{"compound": "amorphous oxide of Ga and Zn in the atomic ratio 5:1", "system": "60 Ga atoms, pristine, quenched model 8", "method": "HSE06 on r²SCAN geometries", "remark": "such values missed their lab check; a learned potential made the glass", "mean abs(C_Q) of Ga-71 over all sites [MHz]": 15.8, "average magnitude of C_Q(⁷¹Ga) for the 33 Ga atoms bonded to 4 O [MHz]": 15.8, "average magnitude of C_Q(⁷¹Ga) for the 25 Ga atoms bonded to 5 O [MHz]": 15.7}
{"compound": "amorphous mixed oxide of indium, gallium and zinc in the atomic proportions 3:1:2", "system": "O atom (neighbours Zn at 1.86 Å (which has 4 O), Zn at 1.95 Å (4 O), Zn at 1.99 Å (4 O), In at 2.45 Å (4 O); 3.61 Å from the defect) at an O vacancy with one H 2.1 Å away (charge -1; as H on metal; the missing O was bonded to 3 In; the metals nearest to the vacant site are In at 1.8 Å, In at 2.1 Å, In at 2.5 Å, In at 3.7 Å and In at 3.7 Å)", "method": "r²SCAN ΔSCF", "remark": "not checked against measurements; a learned potential made the glass; the structure isn't a minimum in HSE06; it may ionize in a larger cell; metals trap two of the electrons, and in HSE06 such forms are almost never as stable as charge +1; without the cell's charged background, about 0.2 eV higher per unit of positive charge", "O 1s core-level binding energy shift relative to the O average in the defect-free film [eV]": -0.41}
{"compound": "amorphous oxide of In and Zn in the atomic ratio 5:1", "system": "O atom (bonded to 4 In; 3.65 Å from the defect) at an O vacancy (charge 0; the missing O was bonded to 3 In; nearest metals In at 1.5 Å, In at 1.9 Å, In at 2.7 Å, In at 2.8 Å and Zn at 2.9 Å)", "method": "LAK on r²SCAN geometries", "remark": "such values missed their lab check; a learned potential made the glass", "¹⁷O quadrupolar coupling constant C_Q [MHz]": 2.29}
{"compound": "near-interfacial germanium vacancy in a SiO₂/Si₀.₇₅Ge₀.₂₅ heterostructure ((110) orientation, Si₀.₇₅Ge₀.₂₅ strained to match Si)", "system": "2.6 Å from interface 2 on the Si₀.₇₅Ge₀.₂₅ side, site with 4 Si neighbors", "method": "HSE06 hybrid DFT", "remark": "one site in one model", "total spin magnetisation in charge state -1 [μB]": 1, "shortest Si–Si internuclear distance across the vacancy with defect charge q = -1 [Å]": 2.58, "max. Hirshfeld spin per atom (Si, q = -1) [μB]": 0.33}
{"compound": "CH3O adsorbed on Ru(10-15) precovered with 1.8 (EtCp) per nm²", "system": "1.69 nm² cell", "method": "optB88-vdW//rev-vdW-DF2", "remark": "the same calculation in rev-vdW-DF2 missed its lab check on clean surfaces; the clean surface's cell may differ in width", "ΔE_ads relative to the clean surface (positive = weaker adsorption) [eV]": 0.09}
{"compound": "amorphous oxide of Ga and Zn in the atomic ratio 1:5", "system": "O atom (bonded to 4 Zn; 3.04 Å from the defect) at an O vacancy (charge +2; the missing O was bonded to 4 Zn; nearest metals Zn at 2.1 Å, Zn at 2.4 Å, Zn at 2.6 Å, Zn at 3.0 Å and Ga at 3.2 Å)", "method": "LAK on r²SCAN geometries", "remark": "such values missed their lab check; a learned potential made the glass; includes a lasting rearrangement of the glass; the sign means little, as η is near 1", "¹⁷O quadrupolar coupling constant C_Q [MHz]": -2.62}
{"compound": "monoclinic hafnia", "system": "Ca substituting for Hf complexed with Nb substituting for Hf, charge -2, spin 1/2, about C1 symmetry, nucleus: O with 1 Nb at 2.03 Å and 2 Hf at 2.06 to 2.11 Å, 2.03 Å from the atom with the most spin", "method": "r²SCAN on HSE06 geometries", "remark": "the sign means little, as η is near 1", "quadrupolar coupling constant χ of oxygen-17 [MHz]": 1.50}
{"compound": "ruthenium monosilicide", "space_group": "Pm3̄m", "system": "Re diffusion via vacancies, Si-site substitutional–vacancy pair, vacancy also on the Si site", "method": "r2SCAN meta-GGA", "remark": "not checked against measurements; may not be converged with the cell's size", "binding energy of the solute–vacancy pair (positive values mean binding) [eV]": 0.24}
{"compound": "diamond (carbon)", "system": "Nb on a lattice site, charge 0, spin 1/2, about D2d symmetry, nucleus: C with 4 C at 1.49 to 1.56 Å, 2.6 Å from the atom with the most spin, mean of 8 alike", "method": "HSE06 hybrid DFT", "¹³C isotropic hyperfine parameter a_iso [MHz]": 35.7, "dipolar part of the ¹³C hyperfine interaction, (A∥ − A_iso)/2 [MHz]": 1.86, "net spin within the atom's Voronoi cell [electrons]": 0.017, "integrated s spin density inside the atomic PAW sphere [electrons]": 0.005, "integrated p spin density inside the atomic PAW sphere [electrons]": 0.008}
{"compound": "bare Ge(100) p(2×2) surface with tilted dimers", "system": "C atom (in C4H13N2Si; bonded to 3 H and N; one of 4 alike) of the adsorbed product of the step SiH(NMe2)3 → SiH(NMe2)2* + NMe2*, areal coverage of 0.78 per square nanometer", "method": "r²SCAN ΔSCF on r²SCAN+rVV10 geometries", "remark": "its lab check passed, but had no case like this; the product may have lower forms", "C 1s core-level binding energy (CLBE, from the surface's pre-adsorption vacuum level, aligned to one measured peak) [eV]": 290.79}
{"compound": "elementary step HI_ad → H_ad + I_ad on the Rh(111) surface in the presence of 3.0 coadsorbed PF₃ per nm²", "system": "supercell area of 1.01 nm²", "method": "optB88-vdW//rev-vdW-DF2", "remark": "the same calculation in rev-vdW-DF2 missed its lab check on clean surfaces' barriers; the saddle is mainly another motion than the bond's breaking", "activation energy (Ea) relative to the adsorbed reactant state [eV]": 0.01, "Ea of the reverse step, with the products adsorbed apart as the reference [eV]": 1.81}
{"compound": "the aqueous cleavage of the Sn-O bond of Sn(OH)-OSnOH (a cluster model of SnO) by OH⁻", "system": "3 further explicit waters, etchant at 1 mol/L, hydrolysis", "method": "PBE0-D3(BJ)/SMD//B3LYP-D4", "remark": "this method missed its lab check; rough, as its top isn't a saddle; the metal has fewer neighbors than in many solids, so may react far more easily than its film; the metal may hold too few waters; ωB97M-V's barriers on metals are below measured ones; forms with a further bridge, which can be much lower, were left out", "maximum Gibbs energy rise from the reactants or any minimum to a later transition state at 25 °C [kJ mol⁻¹]": 29.6, "decadic logarithm of the Eyring–Polanyi rate per bond in s⁻¹ at 25 °C with etchant at 1 mol dm⁻³": 7.6}
{"compound": "a shorted capacitor of polar (Pca21) ZrO2 (001) between Mo(110) electrodes", "system": "8 cation planes thick, bcc Mo strained to fit the film, abrupt single-domain model, polarization counted from cubic fluorite, with 1/2 O removed and 1/2 N added for each outermost cation at its top interface, polarized toward the top interface, planes counted from the interface that the polarization points away from", "method": "r²SCAN+rVV10", "remark": "not checked against measurements", "cation–anion polar displacement along the film normal in cation plane 2 [Å]": 0.23, "cation–anion polar displacement along the film normal in cation plane 3 [Å]": 0.25, "cation–anion polar displacement along the film normal in cation plane 4 [Å]": 0.25, "cation–anion polar displacement along the film normal in cation plane 5 [Å]": 0.25, "cation–anion polar displacement along the film normal in cation plane 6 [Å]": 0.25, "cation–anion polar displacement along the film normal in cation plane 7 [Å]": 0.25}
{"compound": "amorphous Ga-Zn oxide (Ga:Zn = 2:1)", "system": "O atom (neighbours Ga at 1.81 Å (which has 4 O), Zn at 1.90 Å (4 O), Zn at 1.90 Å (4 O); 3.13 Å from the defect) at an O vacancy (charge +2; the missing O was bonded to 2 Ga and 2 Zn; nearest metals Ga at 2.1 Å, Zn at 2.2 Å, Ga at 2.4 Å, Ga at 3.5 Å and Zn at 3.5 Å), 1 eV broadening, energy scale calibrated to ZnO's measured peak", "method": "r²SCAN with half a core hole", "remark": "such values missed their lab check; a learned potential made the glass; includes a lasting rearrangement of the glass", "rising-edge energy at 0.25 Mb in the O K-edge absorption spectrum [eV]": 532.25, "O K-edge absorption centroid position in the 528–548 eV window [eV]": 539.17, "energy of the absorption maximum in the single-peaked O K-edge spectrum [eV]": 537.9}
{"compound": "dissociation of adsorbed N(CH₃)₂ into adsorbed CH₃NCH₂ and H on the C-covered, Si-terminated NbSi₂(101̄2) surface (5.9 C nm⁻²)", "system": "supercell area of 1.53 nm²", "method": "r²SCAN+rVV10//rev-vdW-DF2", "remark": "the same calculation in rev-vdW-DF2 missed its lab check on clean surfaces' barriers; the surface itself rearranges; the layer rearranges into a lower form than its reference; the layer has a lower arrangement that the search missed; counts from the reactant's rearranged layer; the top may be too high, as its layer is in a higher form than the reactant's; the search may have missed a lower arrangement of the layer; the layer is metastable; a lower path, on which other bonds change too, may exist; the barrier may be too low, as DFT didn't follow the whole path", "activation energy (Ea) relative to the adsorbed reactant state [eV]": 1.54}
{"compound": "CH₄ on clean TiC(100)", "system": "coverage 0.82 × 10¹⁴ cm⁻², molecular state", "method": "r²SCAN+rVV10", "minimum non-bonding separation of adsorbate H from surface Ti [Å]": 2.74, "largest C-H bond length change, adsorbed minus free molecule [Å]": 0.004}
{"compound": "amorphous oxide of In and Zn in the atomic ratio 2:1", "system": "O atom (bonded to 2 In and 2 Zn; 2.63 Å from the defect) at interstitial H (charge -1; as H on metal; nearest metals In at 2.0 Å, In at 2.1 Å, In at 2.8 Å, In at 3.0 Å and Zn at 3.0 Å)", "method": "LAK on r²SCAN geometries", "remark": "such values missed their lab check; a learned potential made the glass; usually not the lowest form at this charge; includes a lasting rearrangement of the glass", "¹⁷O quadrupolar coupling constant C_Q [MHz]": 2.52}
{"compound": "wurtzite AlN", "space_group": "P63mc", "system": "Se on N's site, charge 0, spin 1/2, about Cs symmetry, nucleus: Al with 4 N at 1.86 to 1.90 Å, 4.96 Å from the atom with the most spin, mean of 2 alike", "method": "HSE06 hybrid DFT", "remark": "the sign means little, as η is near 1", "²⁷Al quadrupolar coupling constant [MHz]": 2.33, "asymmetry parameter of the electric-field-gradient (EFG) tensor": 0.97}
{"compound": "reaction Co(Me-amd)2* → Co(Me-amd)* + Me-amd* on Co/Si-terminated CoSi(100) precovered with 14.1 Si per nm²", "system": "1.56 nm² cell, Me-amd: N,N'-dimethylacetamidinate", "method": "optB88-vdW//rev-vdW-DF2", "remark": "the same calculation in rev-vdW-DF2 missed its lab check on clean surfaces' barriers; the surface itself rearranges; the barrier may be far too high, as the path may not begin at the reactant's lowest pose; the saddle is mainly another motion than the bond's breaking; DFT didn't follow the whole path", "activation energy (Ea) relative to the adsorbed reactant state [eV]": 1.26}
{"compound": "bare AlAs (110) surface", "system": "reaction H2Se(g) → SeH* + H* (dissociative adsorption; SeH goes to the Al atom and H to the As atom) at two bonded surface atoms (bare Al and bare As), cell area 1.36 nm²", "method": "r²SCAN+rVV10", "remark": "charges from the smooth valence density", "net Bader charge of the reacting As at the TS [e]": -1.61, "net Bader charge of the reacting Al at the TS [e]": 2.01, "net Bader charge of the reacting Se at the TS [e]": -0.40, "net Bader charge of the reacting H at the TS [e]": 0.07}
{"compound": "an O vacancy with added S near the interface of amorphous HfO2 on amorphous SiO2", "system": "0.3 Å into the amorphous HfO2 from interface 1", "method": "TASK", "remark": "one site in one model; a metastable level in HSE06; the glass itself may hold the carrier; includes a wider rearrangement of the stack; an unsure charge correction; the same calculation in HSE06 missed its lab check", "(+3/+2) charge transition level above the VBM of amorphous HfO₂ [eV]": 0.79}
{"compound": "amorphous oxide of In and Zn in the atomic ratio 1:5", "system": "O atom (bonded to 2 In and 2 Zn; 3.23 Å from the defect) at an O vacancy holding one H (charge +1; as H on metal; the missing O was bonded to 1 In and 3 Zn; nearest metals Zn at 2.1 Å, Zn at 2.2 Å, Zn at 2.4 Å, In at 2.4 Å and Zn at 3.1 Å)", "method": "HSE06 on r²SCAN geometries", "remark": "such values missed their lab check; a learned potential made the glass; the sign means little, as η is near 1", "¹⁷O quadrupolar coupling constant C_Q [MHz]": 4.50}
{"compound": "molybdenum disilicide", "space_group": "I4/mmm", "system": "Y substituting for Mo", "method": "PBEsol on r²SCAN geometries", "remark": "not checked against measurements; may not be converged with the cell's size", "dissolution energy of Y with elemental bulk Y and Mo as reference states [eV]": 3.37}
{"compound": "gaseous Mg(SiMe3)2", "system": "name: bis(trimethylsilyl)magnesium", "method": "ωB97M-V without VV10//ωB97X-D3(BJ)", "electric dipole moment [D]": 0.00}